Calculated properties

Q: What does detailed balance with unit sticking on RPBE//rev-vdW-DF2 give for the BH2F adsorbate on Ru(0001) (remark: the same calculation in rev-vdW-DF2 missed its lab check on binding energies; a bond is so stretched that an adsorbate may be little more than its pieces)?
A: The lg(k_des/s⁻¹) at T = 200 °C is -1.5, the lg(k_des/s⁻¹) at T = 300 °C is 1.5 and the lg(k_des/s⁻¹) at T = 400 °C is 3.6.

Task: estimate the detailed balance with unit sticking on optB88-vdW//rev-vdW-DF2 result for Al(CH3)3 adsorbed on Cu(111) (remark: the same calculation in rev-vdW-DF2 missed its lab check on binding energies).
Answer: lg(k_des/s⁻¹) at T = 200 °C 7.9, lg(k_des/s⁻¹) at T = 300 °C 9.3 and lg(k_des/s⁻¹) at T = 400 °C 10.3

Task: estimate the detailed balance with unit sticking on r²SCAN+rVV10//rev-vdW-DF2 result for AlH3(N(CH3)3) adsorbed on Ni(111) (remark: the same calculation in rev-vdW-DF2 missed its lab check on binding energies).
Answer: lg(k_des/s⁻¹) at T = 200 °C -17.0, lg(k_des/s⁻¹) at T = 300 °C -11.1 and lg(k_des/s⁻¹) at T = 400 °C -7.0

Q: What does detailed balance with unit sticking on RPBE//rev-vdW-DF2 give for the MoOF4 adsorbate on Mo(111) (remark: the same calculation in rev-vdW-DF2 missed its lab check on binding energies; some starts fell apart, so it may be short-lived)?
A: The lg(k_des/s⁻¹) at T = 200 °C is -15.6, the lg(k_des/s⁻¹) at T = 300 °C is -9.8 and the lg(k_des/s⁻¹) at T = 400 °C is -5.8.

Task: estimate the detailed balance with unit sticking on rev-vdW-DF2 result for CH3CH2CH2CH3* on Al-terminated RuAl(100) (remark: this method missed its lab check on binding energies).
Answer: lg(k_des/s⁻¹) at T = 200 °C 11.9, lg(k_des/s⁻¹) at T = 300 °C 12.5 and lg(k_des/s⁻¹) at T = 400 °C 12.8

Q: What does detailed balance with unit sticking on optB88-vdW//rev-vdW-DF2 give for the SiH3CH3–NiSi(010) adsorption system (nickel/silicon surface termination, Miller indices in the b < a < c setting) (remark: the same calculation in rev-vdW-DF2 missed its lab check on binding energies)?
A: The lg(k_des/s⁻¹) at T = 200 °C is 8.5, the lg(k_des/s⁻¹) at T = 300 °C is 9.9 and the lg(k_des/s⁻¹) at T = 400 °C is 10.8.

Task: estimate the detailed balance with unit sticking on rev-vdW-DF2 result for HF adsorbed on Ir(211) (remark: this method missed its lab check on binding energies).
Answer: lg(k_des/s⁻¹) at T = 200 °C 11.3, lg(k_des/s⁻¹) at T = 300 °C 11.7 and lg(k_des/s⁻¹) at T = 400 °C 12.0

Q: What does detailed balance with unit sticking on r²SCAN+rVV10//rev-vdW-DF2 give for Al(N(CH3)2)2Cl* on IrAl(110) with mixed Al/Ir termination (remark: the same calculation in rev-vdW-DF2 missed its lab check on binding energies)?
A: The lg(k_des/s⁻¹) at T = 200 °C is -13.2, the lg(k_des/s⁻¹) at T = 300 °C is -7.4 and the lg(k_des/s⁻¹) at T = 400 °C is -3.4.

Task: estimate the detailed balance with unit sticking on r²SCAN+rVV10//rev-vdW-DF2 result for CH3Cl adsorbed on Mo/N-terminated β-Mo2N(001) (remark: the same calculation in rev-vdW-DF2 missed its lab check on binding energies).
Answer: lg(k_des/s⁻¹) at T = 200 °C 6.7, lg(k_des/s⁻¹) at T = 300 °C 8.1 and lg(k_des/s⁻¹) at T = 400 °C 9.0

Q: What does detailed balance with unit sticking on optB88-vdW//rev-vdW-DF2 give for CH3 adsorbed on Al/Rh-terminated RhAl(110) (remark: the same calculation in rev-vdW-DF2 missed its lab check on binding energies)?
A: The lg(k_des/s⁻¹) at T = 200 °C is -2.2, the lg(k_des/s⁻¹) at T = 300 °C is 1.0 and the lg(k_des/s⁻¹) at T = 400 °C is 3.3.

Q: What does detailed balance with unit sticking on optB88-vdW//rev-vdW-DF2 give for CH3CHCH2 adsorbed on Al-terminated θ-CuAl2(001) (remark: the same calculation in rev-vdW-DF2 missed its lab check on binding energies)?
A: The lg(k_des/s⁻¹) at T = 200 °C is 5.7, the lg(k_des/s⁻¹) at T = 300 °C is 7.7 and the lg(k_des/s⁻¹) at T = 400 °C is 9.1.

Task: estimate the detailed balance with unit sticking on optB88-vdW//rev-vdW-DF2 result for AlF3/CoAl(110) with mixed Al/Co termination (remark: the same calculation in rev-vdW-DF2 missed its lab check on binding energies).
Answer: lg(k_des/s⁻¹) at T = 200 °C -3.0, lg(k_des/s⁻¹) at T = 300 °C 0.4 and lg(k_des/s⁻¹) at T = 400 °C 2.8

Q: What does detailed balance with unit sticking on r²SCAN+rVV10//rev-vdW-DF2 give for AlHF2 adsorbed on W(110) (remark: the same calculation in rev-vdW-DF2 missed its lab check on binding energies)?
A: The lg(k_des/s⁻¹) at T = 200 °C is -13.6, the lg(k_des/s⁻¹) at T = 300 °C is -8.4 and the lg(k_des/s⁻¹) at T = 400 °C is -4.7.

Task: estimate the detailed balance with unit sticking on r²SCAN+rVV10//rev-vdW-DF2 result for AlCpI2 adsorbed on Al-terminated Al3Ti(110) (remark: the same calculation in rev-vdW-DF2 missed its lab check on binding energies; some starts fell apart, so it may be short-lived).
Answer: lg(k_des/s⁻¹) at T = 200 °C -6.7, lg(k_des/s⁻¹) at T = 300 °C -2.5 and lg(k_des/s⁻¹) at T = 400 °C 0.5

Q: What does detailed balance with unit sticking on rev-vdW-DF2 give for CH3CH(CH3)OH/γ-TiAl(110) (Al-terminated) (remark: this method missed its lab check on binding energies)?
A: The lg(k_des/s⁻¹) at T = 200 °C is 8.2, the lg(k_des/s⁻¹) at T = 300 °C is 9.6 and the lg(k_des/s⁻¹) at T = 400 °C is 10.5.

Q: What does detailed balance with unit sticking on optB88-vdW//rev-vdW-DF2 give for the CH2NH adsorbate on Co(0001) (remark: the same calculation in rev-vdW-DF2 missed its lab check on binding energies)?
A: The lg(k_des/s⁻¹) at T = 200 °C is 3.0, the lg(k_des/s⁻¹) at T = 300 °C is 5.5 and the lg(k_des/s⁻¹) at T = 400 °C is 7.2.

Task: estimate the detailed balance with unit sticking on RPBE//rev-vdW-DF2 result for SiHBr3 adsorbed on Mo/Si-terminated tetragonal MoSi2(110) (remark: the same calculation in rev-vdW-DF2 missed its lab check on binding energies).
Answer: lg(k_des/s⁻¹) at T = 200 °C 7.8, lg(k_des/s⁻¹) at T = 300 °C 9.4 and lg(k_des/s⁻¹) at T = 400 °C 10.4

Q: What does detailed balance with unit sticking on optB88-vdW//rev-vdW-DF2 give for bromine adatom at the silicon-terminated (112) face of tetragonal WSi2 (remark: the same calculation in rev-vdW-DF2 missed its lab check on binding energies)?
A: The lg(k_des/s⁻¹) at T = 200 °C is -20.7, the lg(k_des/s⁻¹) at T = 300 °C is -14.6 and the lg(k_des/s⁻¹) at T = 400 °C is -10.4.

Q: What does detailed balance with unit sticking on r²SCAN+rVV10//rev-vdW-DF2 give for surface-bound CHCCCH on IrSi (011) in the b < a < c axis setting, Si-terminated (remark: the same calculation in rev-vdW-DF2 missed its lab check on binding energies)?
A: The lg(k_des/s⁻¹) at T = 200 °C is -18.2, the lg(k_des/s⁻¹) at T = 300 °C is -11.8 and the lg(k_des/s⁻¹) at T = 400 °C is -7.3.

Task: estimate the detailed balance with unit sticking on optB88-vdW//rev-vdW-DF2 result for SiO(ads) on Si-terminated TiSi2(111), C54 phase (remark: the same calculation in rev-vdW-DF2 missed its lab check on binding energies).
Answer: lg(k_des/s⁻¹) at T = 200 °C -6.3, lg(k_des/s⁻¹) at T = 300 °C -2.3 and lg(k_des/s⁻¹) at T = 400 °C 0.4

Q: What does detailed balance with unit sticking on rev-vdW-DF2 give for Si2H6* on Si-terminated TiSi(210) (cell axes b < c < a) (remark: this method missed its lab check on binding energies; an adsorbate has partly split)?
A: The lg(k_des/s⁻¹) at T = 200 °C is -2.1, the lg(k_des/s⁻¹) at T = 300 °C is 1.4 and the lg(k_des/s⁻¹) at T = 400 °C is 3.8.

Task: estimate the detailed balance with unit sticking on RPBE//rev-vdW-DF2 result for SiH3Cl/CoSi(100) with mixed Co/Si termination (remark: the same calculation in rev-vdW-DF2 missed its lab check on binding energies).
Answer: lg(k_des/s⁻¹) at T = 200 °C 9.3, lg(k_des/s⁻¹) at T = 300 °C 10.5 and lg(k_des/s⁻¹) at T = 400 °C 11.4

Task: estimate the detailed balance with unit sticking on r²SCAN+rVV10//rev-vdW-DF2 result for AlHCl2/Al3Sc(111) with mixed Al/Sc termination (remark: the same calculation in rev-vdW-DF2 missed its lab check on binding energies).
Answer: lg(k_des/s⁻¹) at T = 200 °C -1.7, lg(k_des/s⁻¹) at T = 300 °C 1.5 and lg(k_des/s⁻¹) at T = 400 °C 3.6

Task: estimate the detailed balance with unit sticking on r²SCAN+rVV10//rev-vdW-DF2 result for the BF3 adsorbate on Rh(111) (remark: the same calculation in rev-vdW-DF2 missed its lab check on binding energies; the slab's lower magnetic state isn't used).
Answer: lg(k_des/s⁻¹) at T = 200 °C 11.4, lg(k_des/s⁻¹) at T = 300 °C 11.8 and lg(k_des/s⁻¹) at T = 400 °C 12.1

Task: estimate the detailed balance with unit sticking on rev-vdW-DF2 result for MoI3* on Si-terminated Mo3Si(110) (remark: this method missed its lab check on binding energies).
Answer: lg(k_des/s⁻¹) at T = 200 °C -37.1, lg(k_des/s⁻¹) at T = 300 °C -27.4 and lg(k_des/s⁻¹) at T = 400 °C -20.7

Task: estimate the detailed balance with unit sticking on r²SCAN+rVV10//rev-vdW-DF2 result for PF3 adsorbed on Ni-terminated δ-Ni2Si(100) (axes b < a < c) (remark: the same calculation in rev-vdW-DF2 missed its lab check on binding energies).
Answer: lg(k_des/s⁻¹) at T = 200 °C -3.6, lg(k_des/s⁻¹) at T = 300 °C -0.2 and lg(k_des/s⁻¹) at T = 400 °C 2.2

Task: estimate the detailed balance with unit sticking on rev-vdW-DF2 result for CH3F adsorbed on Ru/Si-terminated CsCl-type RuSi(110) (remark: this method missed its lab check on binding energies).
Answer: lg(k_des/s⁻¹) at T = 200 °C 12.5, lg(k_des/s⁻¹) at T = 300 °C 12.7 and lg(k_des/s⁻¹) at T = 400 °C 12.8

Task: estimate the detailed balance with unit sticking on optB88-vdW//rev-vdW-DF2 result for the platinum acetylacetonate complex Pt(acac)2 adsorbed on Pt(111) (acac: acetylacetonate) (remark: the same calculation in rev-vdW-DF2 missed its lab check on binding energies).
Answer: lg(k_des/s⁻¹) at T = 200 °C -7.0, lg(k_des/s⁻¹) at T = 300 °C -2.2 and lg(k_des/s⁻¹) at T = 400 °C 1.1

Task: estimate the detailed balance with unit sticking on r²SCAN+rVV10//rev-vdW-DF2 result for TiCl3/TiN(100) with mixed N/Ti termination (remark: the same calculation in rev-vdW-DF2 missed its lab check on binding energies).
Answer: lg(k_des/s⁻¹) at T = 200 °C -19.2, lg(k_des/s⁻¹) at T = 300 °C -12.7 and lg(k_des/s⁻¹) at T = 400 °C -8.2

Q: What does detailed balance with unit sticking on optB88-vdW//rev-vdW-DF2 give for NHNH/HfN(100) with mixed Hf/N termination (remark: the same calculation in rev-vdW-DF2 missed its lab check on binding energies; the program warned about an electronic state)?
A: The lg(k_des/s⁻¹) at T = 200 °C is -16.7, the lg(k_des/s⁻¹) at T = 300 °C is -10.9 and the lg(k_des/s⁻¹) at T = 400 °C is -6.8.